Formula, Space group, Method, Result
Hf3S4, "Cmmm, No. 65", DFT (r2SCAN), 450 nm reflectance 35 %; 550 nm reflectance 63 %; 633 nm reflectance 71 %; 650 nm reflectance 72 %
CoO2H, R-3m, r2SCAN+U, conduction-band effective mass 1.40 m0
TiTa2Te4, C2/m, DFT (r2SCAN), elastic constant C11 126 GPa; elastic constant C12 35.2 GPa; elastic constant C13 31.5 GPa; elastic constant C22 123 GPa; elastic constant C23 53.1 GPa; elastic constant C33 164 GPa
CdZn4Se5, R3m, DFT (r2SCAN), number of electrons in occupied 4d states per Cd atom 10; VBM-referenced center of mass of the occupied Cd 4d partial DOS -8.06 eV; number of electrons in occupied 3d states per Zn atom 10; VBM-referenced center of mass of the occupied Zn 3d partial DOS -6.58 eV; number of electrons in occupied 4p states per Se atom 5.2; VBM-referenced center of mass of the occupied Se 4p partial DOS -2.55 eV
KLaCdCl6, "P-31c, No. 163", r2SCAN+rVV10, dNN(Cd–Cl) 2.64 Å; dNN(La–Cl) 2.80 Å; dNN(K–Cl) 3.09 Å
Nb2Pd9Zn, "P4/mmm, No. 123", DFT (r2SCAN), elastic constant C11 281 GPa; elastic constant C12 157 GPa; elastic constant C13 154 GPa; elastic constant C33 266 GPa; elastic constant C44 104 GPa; elastic constant C66 109 GPa
K2Bi2SnSe6, "P-31m, No. 162", r2SCAN+rVV10, theoretical band gap 0.9 eV
LaYIrZn, "F-43m, No. 216", DFT (r2SCAN), number of electrons in occupied 5d states per Ir atom 8.1; DOS-weighted average of E − EF over occupied Ir 5d states -2.43 eV; number of electrons in occupied 3d states per Zn atom 9.9; DOS-weighted average of E − EF over occupied Zn 3d states -7.55 eV
CaRhP, "I41md, No. 109", DFT (r2SCAN), bulk modulus 108 GPa
Pu5Ru3, I4/mcm, DFT (r2SCAN), imaginary dielectric function ε2 (interband only) at 0.5 eV 99; imaginary dielectric function ε2 (interband only) at 0.75 eV 63; imaginary dielectric function ε2 (interband only) at 1 eV 51; imaginary dielectric function ε2 (interband only) at 1.25 eV 47; imaginary dielectric function ε2 (interband only) at 1.5 eV 43; imaginary dielectric function ε2 (interband only) at 2 eV 30
AgHg6F12, "R-3, No. 148", DFT (r2SCAN), 450 nm reflectance 5 %; 550 nm reflectance 3 %; 633 nm reflectance 2 %; 650 nm reflectance 2 %
Ruddlesden–Popper Cs2SnI4, -, r2SCAN+rVV10, heat of formation -1.2 eV per atom
ordered Mg0.5Zn0.5RhGa, "P-3m1, No. 164", DFT (r2SCAN), EFG Vzz (Zn) 3.87 ×10²¹ V/m²; quadrupole asymmetry parameter for zinc 0.00; magnitude of CQ(Zn) 11.4 MHz; highest nuclear quadrupole resonance frequency of zinc 3.42 MHz; EFG Vzz (Ga) 2.08 ×10²¹ V/m²; quadrupole asymmetry parameter for gallium 0.00
LaRhGa4, Cmcm, DFT (r2SCAN), heat of formation -0.7 eV per atom
Ba2In3Ge, "Cm, No. 8", DFT (r2SCAN), density of states at the Fermi level 0.39 per eV per atom
CsTl2LaCl6, "R3, No. 146", r2SCAN+rVV10, energy separation between the two highest valence bands 0.36 eV